Simulation summary

perovskite TbRhO3 was studied in r2SCAN, where its bulk elastic modulus equals 209 GPa.
AgPO3 [P21/c] was studied in r2SCAN, where its bulk elastic modulus equals 24 GPa.